{"compound": "hexagonal ZrB2", "space_group": "P6/mmm", "system": "one O atom captured by the Zr monovacancy", "method": "RPBE on rescaled r2SCAN geometries", "remark": "not checked against measurements", "log10 of the vacancy concentration per host atom required to trap 50% of the O at 100 °C": -25.5, "log10 of the vacancy concentration per host atom required to trap 50% of the O at 400 °C": -14.6, "log10 of the vacancy concentration per host atom required to trap 50% of the O at 800 °C": -9.5}